Calculated properties

formula	space group	system	method	remark	work function φ [eV]
PdNi4Cu4	I4/mmm	(110) surface, 10.7 Å film	r2SCAN meta-GGA	-	4.63
zirconium niobium antimonide ZrNbSb	Pnma	(100) facet, 3.7 Å thick film	mBEEF	-	3.59
intermetallic Mg₄MnPd₅(110) slab	P4/mmm	6.4 Å thick film	HSE06 hybrid DFT	not the ground state	4.04
Sc3Rh2PdGa3	P-62m	(10-10) surface, 12.4 Å film	DFT (PBEsol)	-	3.91